Simulation summary

With r2SCAN+rVV10//rev-vdW-DF2, we obtain for PF3(ads) on O-precovered Rh(111) with an O areal density of 6.0 × 10^14 cm⁻² (cell cross-section 1.01 nm^2) (remark: the same calculation in rev-vdW-DF2 missed its lab check on clean surfaces; the slab's lower magnetic state isn't used) an E_ads (negative if bound) of -2.24 eV and a ΔE_ads relative to the clean surface (positive = weaker adsorption) of 0.04 eV.
Calculations on O at an interstitial site in a-InGaZnO4 (local structure when q = 0: peroxide unit, one O bound to Ga/In at 1.91/2.13 Å, the other to In/In at 2.19/2.33 Å) with HSE06 (remark: a learned potential made the glass; not checked against measurements, and a related check on crystals missed; one site in one model; includes a lasting rearrangement of the glass) yield a (0/2-) thermodynamic transition level above the valence band edge of 1.57 eV.
Calculations on Si-doped monoclinic HfO2 (P21/c) with 6.25% of cation sites substituted (epitaxially strained to the (111) plane of the polar phase at -3% biaxial strain, in its own lowest-energy orientation, single Hf30Si2O64 SQS) with r2SCAN+rVV10 (remark: the monoclinic phase is strongly distorted) yield a mean Si charge state from Bader partitioning, positive for electron loss of 3.31 e, a mean Hf charge state from Bader partitioning, positive for electron loss of 2.72 e and a mean O charge state from Bader partitioning, positive for electron loss of -1.38 e.
Calculations on the gas-phase reaction Y(OMe)3 → YH(OMe)2 + HCHO with ωB97M(2)//PBE0-D3(BJ) (remark: not checked against measurements) yield a reaction enthalpy at 298 K of 263.6 kJ/mol.
Calculations on the gas-phase ion-pair formation e⁻ + SnH2Cl2 → SnH2Cl⁺ + Cl⁻ + e⁻ with ωB97M-V//ωB97X-D3(BJ) (remark: not checked against measurements) yield a reaction threshold energy from thermochemistry at 0 K of 8.13 eV.
Calculations on the aqueous-phase scission of the Si-C linkage by OH⁻ in the SiF3-CH3 cluster representing an organosilicate low-κ dielectric (1 M etchant, 6 more waters treated explicitly, associative channel, distinct from the lowest-lying path found) with ωB97M-V/C-PCM//B3LYP-D4 (remark: this method missed its lab check) yield a maximum Gibbs energy rise from the reactants or any minimum to a later transition state at 25 °C of 143.3 kJ/mol.
With DD-r2SCAN, we obtain for a vacancy of Ga next to interstitial H in wurtzite GaN [P63mc] (net spin 2 μB at charge 0 and 1 μB at charge -1) (remark: the spin is unsure) an acceptor ionization energy (0/-) of 1.60 eV and a (0/-) thermodynamic transition level below the conduction band edge of 2.09 eV.
Calculations on HfO2 in the polar orthorhombic Pca2_1 structure with W replacing 6.25% of the cations and 3.12% of the cation sites left empty for charge compensation (zero stress, single Hf29W2O64 SQS cell, homogeneous polarization switching with polar and spacer layers interchanged) with PBEsol (remark: not checked against measurements) yield an activation barrier for ferroelectric switching of 77.1 meV per formula unit, an energy difference between the reversed and initial states at fixed dopant positions of 7.1 meV per formula unit and a c-axis spontaneous polarization, half the polarization change on switching of 56.3 μC/cm².
Calculations on aqueous-phase scission of the tin–oxygen bond in Sn(OH)3-OSn(OH)3 (a molecular model for SnO2) by HF (4 additional explicit waters, etchant concentration 1 mol/L, via initial coordination of the entering group to the metal) with ωB97M-V/C-PCM//B3LYP-D4 (remark: this method missed its lab check; the change with temperature is unreliable; the metal has fewer neighbors than in many solids, so may react far more easily than its film; the metal may hold too few waters; ωB97M-V's barriers on metals are below measured ones; forms with a further bridge, which can be much lower, were left out) yield a lg(k/s⁻¹) per bond from Eyring theory at 80 °C and c(etchant) = 1 mol/L of 3.5.
With LAK on r2SCAN geometries, we obtain for an O atom (bonded to 3 In; to 4 In without the defect; 2.84 Å from the defect) at an O vacancy (charge +2; the missing O was bonded to 3 In and 1 Zn; nearest metals In at 2.4 Å, In at 2.5 Å, In at 2.6 Å, Zn at 2.8 Å and In at 3.5 Å) in amorphous indium gallium zinc oxide with an atomic ratio of In:Ga:Zn = 3:1:2 (remark: such values missed their lab check; a learned potential made the glass) a NQCC C_Q for ¹⁷O of 2.72 MHz.
Calculations on an Al atom (in CH3Al; bonded to C, and to 3 O of the surface) of reacted AlMe3 (split into CH3Al (on O) and 2 × CH3 (on Al)) on bare α-Al2O3 (0001) substrate (adsorption density 0.73 nm⁻²) with PBEsol ΔSCF on r2SCAN+rVV10 geometries (remark: its lab check passed, but had no case like this; its calibration, in a metal, may not carry over; other products may be lower) yield an Al 2p3/2 binding energy (referenced to the vacuum level of the adsorbate-free surface, calibrated to one measured line) of 78.74 eV.
Calculations on a Zn atom (bonded to 4 O; to 5 O without the defect; 3.63 Å from the defect) at an O vacancy holding two H (charge +2; as one H on metal and a hydroxyl; the missing O was bonded to 1 In, 2 Ga and 1 Zn; nearest metals Ga at 1.7 Å, Ga at 2.2 Å, In at 2.4 Å, Zn at 2.5 Å and Zn at 3.6 Å) in amorphous indium gallium zinc oxide with an atomic ratio of In:Ga:Zn = 1:2:1 with r2SCAN (remark: not checked against measurements; a learned potential made the glass; without the cell's charged background, about 0.2 eV higher per unit of positive charge; with the core hole its sign may differ) yield a Zn 1s BE shift (initial state only) vs. mean Zn BE of the defect-free film of 0.32 eV and a Zn 1s binding energy shift in the initial-state approximation, relative to the same atom without the defect of 0.46 eV.
Calculations on an isolated slab with 6 metal-atom layers built from bulk P21/c Hf0.5Zr0.5O2 in the (011) orientation (bare, with alternating planes of hafnium and zirconium) with r2SCAN+rVV10 (remark: not checked against measurements; rough) yield an E(triplet) − E(singlet) of 4.5 eV.
With LAK on r2SCAN geometries, we obtain for an O atom (bonded to 2 In and 2 Zn at 2.02 to 2.21 Å) in amorphous In-Ga-Zn oxide (In:Ga:Zn = 5:1:3) (defect-free, quenched sample 3) (remark: such values missed their lab check; a learned potential made the glass; the sign means little, as η is near 1) a NQCC C_Q for ¹⁷O of -2.13 MHz.
With optB86b-vdW on r2SCAN geometries, we obtain for vacancy-assisted Cu migration in trigonal V2N [P-31m] (replacing vanadium, with a vanadium-site vacancy as its partner) (remark: not checked against measurements; activation energies built on it missed their lab check) an activation energy for migration within the (001) plane of 2.70 eV, an upper bound on the barrier to 3D long-range migration, Em of 2.75 eV and a highest transition-state energy among the impurity hops, referenced to the ground-state impurity–vacancy complex of 0.78 eV.
With r2SCAN, we obtain for Ru at the Σ5 symmetric tilt grain boundary on the (310) plane with [001] tilt axis in fcc Cu (A = 0.81 nm² per solute) (remark: not checked against measurements) a free surface segregation energy E_seg (bulk Cu substitutional reference, as-cleaved solute site, exothermic negative) of 0.62 eV.
With r2SCAN, we obtain for O at a (10-12)[1-210] STGB in hcp Ru (at interstitial sites, 2.92 atoms nm⁻² of solute) a shortest O-Ru contact of 1.96 angstrom, a Bader charge qB of the O impurity of -0.98 e and a normal expansion relative to the clean grain boundary of 0.23 angstrom.
Calculations on Mn on the Si site in 4H-SiC (4H polytype, charge -1, spin 2, on the quasi-cubic site of Si, about Cs symmetry, nucleus: Si with 4 C at 1.83 to 1.90 Å, 3.09 Å from the atom with the most spin, mean of 2 alike, the higher in isotropic coupling's size of 2 such) with HSE06 (remark: the isotropic part lacks core polarization) yield a ²⁹Si principal hyperfine coupling constant (smallest in magnitude) of -7.29 MHz, a ²⁹Si A-tensor principal component of second-largest magnitude of -7.74 MHz and a largest-magnitude principal value of the ²⁹Si hyperfine tensor of -9.44 MHz.
Calculations on a free-standing (110)-cut slab of CaF₂-type CeO2 (Fm-3m) containing 8 cation planes (H2O uptake: 1 per 42 Å² per face) with r2SCAN+rVV10 (remark: not checked against measurements) yield an energy relative to the bulk cubic (fluorite, Fm-3m) phase and free H2O at 0 K of 323.5 meV per cation.
With PBEsol, we obtain for Mo at the Rh(111)/α-Al2O3(0001) coincidence interface with Al-terminated α-Al2O3 (areal solute density 1/0.75 nm⁻², commensurate 3:1 surface cells, θ = 30°, ε(Al2O3) = -2.2%, -2.2%) (remark: not checked against measurements; an idealized interface, with no sites tried inside the Al2O3; the cell's two interfaces act on each other across the thin layer) a lowest segregation energy, referenced to a substitutional site in bulk Rh (negative values favour segregation) of -0.30 eV.
Calculations on the aqueous oxidation of the Si-Si bond of Si(SiH3)(SnH3)(OH)-SiH3 (a cluster model of SiGeSn) by peracetic acid (with 3 extra water molecules treated explicitly, 1 mol L⁻¹ etchant, oxidation via a multistep mechanism) with r2SCAN-D4/SMD//B3LYP-D4 (remark: this method missed its lab check; the change with temperature is unreliable) yield a lg(k/s⁻¹) per bond from Eyring theory at 80 °C and c(etchant) = 1 mol/L of 2.8.
Calculations on an In atom (bonded to 6 O at 2.12 to 2.26 Å) in In-Zn-O in the amorphous phase (In:Zn at. ratio 1:3) (melt-quench model no. 4, without defects) with r2SCAN (remark: such values missed their lab check, which had only other elements; a learned potential made the glass) yield a QCC C_Q for In-115 of 162 MHz and an asymmetry parameter of the nuclear quadrupole interaction of 0.52.
Calculations on the gas-phase reaction Mo(NtBu)2Cl2 → Mo(NtBu)2Cl + Cl with ωB97M-V//PBE0-D3(BJ) yield a BDE at 298 K of 400.8 kJ/mol, a reaction Gibbs energy, ΔrG, at T = 298 K and p = 1 bar of 356 kJ/mol, a reaction Gibbs energy, ΔrG, at T = 500 K and p = 1 bar of 325 kJ/mol and a reaction Gibbs energy, ΔrG, at T = 700 K and p = 1 bar of 293 kJ/mol.
With harmonic transition-state theory on RPBE//rev-vdW-DF2, we obtain for the reaction CH3CCH2* → CH3* + CH2C* on N/Ti-terminated TiN(100) a 200 °C forward rate constant, log10(k/s⁻¹) of -7.5, a 300 °C forward rate constant, log10(k/s⁻¹) of -4.2, a 400 °C forward rate constant, log10(k/s⁻¹) of -1.8 and a lg(k_rev/s⁻¹) at 300 °C, site-normalised, unit coverages of 4.0.
Calculations on a free-standing 0.8 nm diameter [100] nanowire of Mo2N [I41/amd] (18 atoms per repeat, as Mo12N6, 300 K, current along the wire, by projection on atomic spheres) with r2SCAN (remark: partly reconstructed from the ideal cut) yield a ballistic conductance projected onto the under-coordinated atoms, normalised to the total of 58.0 %.
With PBEsol ΔSCF on r2SCAN+rVV10 geometries, we obtain for a Si atom (in F2Si; bonded to 2 F, and to O and Si of the surface) of reacted SiF2 (turned into F2HOSi (with OH from the slab, on Si)) on α-cristobalite SiO2(101) surface with 4.9 single silanol groups per nm² (adsorption density 0.61 nm⁻²) (remark: not checked against measurements; other products may be lower) a Si 2p3/2 binding energy shift relative to Si bonded to 2 F in gas-phase SiF2 of -1.77 eV.
With transition-state theory on r2SCAN+rVV10, we obtain for the reaction Te (adatom) + Si (top layer) → Te (top layer) + Si (adatom) (an adatom's exchange into the top layer) on clean Si(001)-(2×1) under −3.0% biaxial strain (periodic surface cell, 2.22 nm²) (remark: not checked against measurements) a decadic logarithm of the kinetic constant for passing over the barrier, k in s⁻¹, at 400 °C of -0.5, a decadic logarithm of the kinetic constant for passing over the barrier, k in s⁻¹, at 600 °C of 2.6, a decadic logarithm of the kinetic constant for passing over the barrier, k in s⁻¹, at 800 °C of 4.5 and a decadic logarithm of the kinetic constant for passing over the barrier, k in s⁻¹, at 1000 °C of 5.9.
With ωB97M-V/SMD//B3LYP-D4, we obtain for the rupture of the Si–N linkage upon HF2⁻ attack on SiF3–N(SiH3)2 (a molecular model of silicon nitride) in aqueous media (3 additional explicit water molecules, 1 M etchant, associative mechanism) (remark: this method missed its lab check) a TS4 Gibbs energy ΔG referenced to the separate reactants at 25 °C (Si–N bond rupture) of -54.0 kJ/mol and a Gibbs free energy of the product complex relative to the separated reactants at 25 °C of -79.3 kJ/mol.
With a collision-limit estimate on PBE0-D3(BJ), we obtain for the gas-phase reaction GeH3(NEtMe) → GeH2(NEtMe) + H (remark: not checked against measurements) a log10(k∞,max/s⁻¹) at 200 °C of -18.0, a log10(k∞,max/s⁻¹) at 300 °C of -11.9 and a log10(k∞,max/s⁻¹) at 400 °C of -7.6.
With HISS, we obtain for oxygen vacancy with 2 incorporated chlorine atoms near the interface of amorphous Al2O3 on amorphous InGaZnO4 (depth in a-Al2O3 = 0.6 Å, relative to interface 1) (remark: one site in one model; a lower structure may be missing; not checked against measurements) a passivation reaction energy referenced to Cl2 molecules, with the Fermi level at mid-gap of amorphous InGaZnO4 (negative = exothermic) of 1.36 eV and a ΔE_rxn for passivation from 2 HCl releasing H2 (exothermic negative), at mid-gap EF of amorphous InGaZnO4 of 3.40 eV.
Calculations on the loss of one H atom from adsorbed CH2CCH to the Al/Ir-terminated IrAl(110) surface, leaving CH2CC* and H* with harmonic transition-state theory on RPBE//rev-vdW-DF2 (remark: a much lower path may exist) yield a 200 °C forward rate constant, log10(k/s⁻¹) of 0.1, a 300 °C forward rate constant, log10(k/s⁻¹) of 2.6, a 400 °C forward rate constant, log10(k/s⁻¹) of 4.3 and a lg(k_rev/s⁻¹) at 300 °C, site-normalised, unit coverages of 6.1.
With harmonic transition-state theory on optB88-vdW//rev-vdW-DF2, we obtain for SiHI2(a) → SiHI(a) + I(a) on the Si-terminated (111) face of NiSi2 (remark: the same calculation in rev-vdW-DF2 missed its lab check on barriers) a 200 °C forward rate constant, log10(k/s⁻¹) of 6.3, a 300 °C forward rate constant, log10(k/s⁻¹) of 7.3, a 400 °C forward rate constant, log10(k/s⁻¹) of 8.1 and a lg(k_rev/s⁻¹) at 300 °C, site-normalised, unit coverages of 6.9.